Computed values

formula & case & method & remark & result \\
\hline
Al-for-Zr substitution in amorphous Ni50Zr50 & site average & r²SCAN & a learned potential made the glass & net atomic charge of Al from Bader analysis 0.93 e; V_Bader(Al) 11.8 Å³; Al magnetic moment 0.0 μB; NN distance around Al 2.48 Å \\
vacant O site near the boundary between non-crystalline HfO2 and non-crystalline In2O3 & 0.7 Å into the amorphous HfO2 from interface 2, total charge 0, reaction: the O vacancy + H2 → 2 H on its cations & HISS & one path at one site in one model; the H2 is bound to the site; may include a change elsewhere in the stack; not checked against measurements & activation energy for the reverse reaction, E_a,r 1.32 eV \\
pristine TiN(100) & ordered monolayer of the thiol C2H6S (R-SH → RS* + ½ H2, R = ethyl), 3.74 molecules per square nanometre, with 1 in the computational cell & BEEF-vdW on rev-vdW-DF2 geometries & this kind of calculation missed its lab check; such changes were mostly too negative & WF shift vs. uncoated substrate 0.98 eV \\
a-Al2O3 with OH coverage of 7.2 nm⁻² & surface Al atom (bonded to 5 O; 2.0 Å below the adsorbate-free surface's top heavy atom) beside reacted Ta(NMe2)5 (turned into C10H31N5Ta (with H from the slab, on O)), adsorbed at a surface density of 0.45 × 10¹⁴ per cm² & HSE06 ΔSCF on r2SCAN+rVV10 geometries & its lab check passed, but had no case like this; one small patch, and a learned potential made the glass; the surface is metastable, as it has a lower form; other products may be lower & Al 2p3/2 BE shift from the substrate signal 0.40 eV \\
loss of H⁻ from GeHCl2 on gas-phase electron attachment to leave neutral GeCl2 & - & ωB97M-V//ωB97X-D3(BJ) & not checked against measurements & reaction threshold energy from thermochemistry at 0 K 0.47 eV \\
bilayer HfSe2 in antiparallel alignment as it slides from the AbC AcB to the AbC BaC configuration & vertical pressure P_z = 8 GPa, site labels in bottom-up order, uppercase anions & r2SCAN+rVV10 & this method missed its lab check & shear DW width (FK model) 2.18 nm \\
non-crystalline In–Ga–Zn oxide with [In]:[Ga]:[Zn] = 2:1:2 & Zn atom (bonded to 4 O; 3.93 Å from the defect) at interstitial H (charge -1; as H on metal; nearest metals Zn at 1.5 Å, Zn at 1.9 Å, Zn at 2.3 Å, In at 2.7 Å and Zn at 3.3 Å) & r²SCAN & not checked against measurements; a learned potential made the glass; usually not the lowest form at this charge; includes a lasting rearrangement of the glass; without the cell's charged background, about 0.2 eV higher per unit of positive charge; with the core hole its sign may differ & initial-state Zn 1s core-level binding energy shift relative to the Zn average in the defect-free film 0.05 eV; initial-state contribution to the Zn 1s binding energy shift, referenced to the same atom with no defect present 0.14 eV \\
(11-20)-plane 180° domain wall of wz-MgTe & armchair domain wall between opposite polarities, -3% biaxial strain transverse to the polar axis & r2SCAN+rVV10 & not checked against measurements; small changes of the gap are unreliable & calculated band gap E_g (of a single domain, on the supercell's k-mesh) 3.09 eV; calculated band gap E_g (with the walls, on the supercell's k-mesh) 3.14 eV; E_VBM − E_VBM(single domain) -0.01 eV; CBM relative to the single-domain CBM 0.04 eV \\
the reaction W((CH3)3CN)(N(CH3)2)* → W((CH3)3CN)* + N(CH3)2* on W(110) & - & harmonic transition-state theory on r2SCAN+rVV10//rev-vdW-DF2 & the same calculation in rev-vdW-DF2 missed its lab check on barriers & log10(k_1/s⁻¹), forward step, T = 200 °C -0.4; log10(k_1/s⁻¹), forward step, T = 300 °C 2.0; log10(k_1/s⁻¹), forward step, T = 400 °C 3.6 \\
the Σ29 (423)[11-2] symmetric tilt grain boundary in fcc Ir & - & r²SCAN & - & d_min(Ir-Ir) 2.51 Å \\
uncovered Ru(0001) surface & reaction MoCl5 → MoCl4* + Cl* (dissociative adsorption), 1.01 nm² simulation cell & RPBE//r2SCAN+rVV10 & r2SCAN+rVV10 missed its lab check on barriers & forward reaction barrier from the adsorbed state 0.12 eV; transition-state energy relative to the separated reactants -2.88 eV \\
the reaction CoCp(CO)2* → Co(cyclo[CCHCHCHCH])(CO)2* + H* on Si-terminated CoSi2(111) & - & harmonic transition-state theory on rev-vdW-DF2 & this method missed its lab check on barriers & log10(k_1/s⁻¹), forward step, T = 200 °C 5.6; log10(k_1/s⁻¹), forward step, T = 300 °C 6.8; log10(k_1/s⁻¹), forward step, T = 400 °C 7.7; log10 of the reverse rate constant in s⁻¹ at 300 °C, per site at unit coverages 5.7; common logarithm of the reaction probability per molecule striking the surface from the gas at 300 °C -0.6 \\
the gas-phase oxidative addition Rh(Me-amd)(CO)2 + HCl → RhH(Me-amd)Cl(CO)2 & Me-amd: N,N'-dimethylacetamidinate & transition-state theory with Eckart tunneling on r2SCAN-D4//ωB97X-D3(BJ) & the same calculation in ωB97M-V missed its lab check on rates; may be far slower at low pressure & log10 of the high-pressure-limit rate constant (cm³ molecule⁻¹ s⁻¹) at 100 °C -19.7; log10 of the high-pressure-limit rate constant (cm³ molecule⁻¹ s⁻¹) at 200 °C -18.4; log10 of the high-pressure-limit rate constant (cm³ molecule⁻¹ s⁻¹) at 300 °C -17.6; log10 of the high-pressure-limit rate constant (cm³ molecule⁻¹ s⁻¹) at 400 °C -16.9 \\
Ga substituting for one Al atom at a depth of 4.2 Å in Al/Ni-terminated NiAl(110) & - & r2SCAN+rVV10 on rescaled rev-vdW-DF2 geometries & the same calculation in rev-vdW-DF2 missed its lab check on pure metals & energy change on replacing one aluminum atom with gallium drawn from gaseous GaH3 less 3/2 H2, the removed atom going to solid aluminum -0.99 eV \\
thermal ALD of NbSi2 on Si-terminated NbSi2(10-12) from NbCp(CO)4, then Si3H8 & doses: 10 Pa for 2 s then 100 Pa for 10 s, with 5 s purges & a mean-field microkinetic model on RPBE//rev-vdW-DF2 (worse than guessing on published processes) & this model missed its lab check; the model has no sink for the precursor's carbon, so any that stays limits growth; saturation is unsure, as dense layers rebuild the surface; no growth of NbSi2; that may be false, as this functional puts deposition too far uphill & net areal density of Nb atoms added per cycle at 400 °C 0.00 atoms/nm²; net areal density of Si atoms added per cycle at 400 °C 0.00 atoms/nm² \\
wurtzite AlN with 16.7% Y on the cation sublattice & (0001) film, in-plane biaxial strain -3%, a single quasi-random Al40Y8N48 configuration & r²SCAN & the same calculation in r2SCAN+rVV10 missed its lab check & ordinary component of the high-frequency dielectric tensor, E ⊥ c 4.68; high-frequency dielectric constant parallel to the c axis 4.86 \\